S_Si in the film at the a-Ti₀.₅₀Si₀.₅₀/Si interface (wide sample 4, site 1, coordination: 2 Ti, 4 Si); DFT-r2SCAN; extra volume due to the impurity atom 4.56 Å3; residual energy following removal of the dopant impurity -0.020 eV; unsigned residual change in volume following dopant removal 2.0 Å3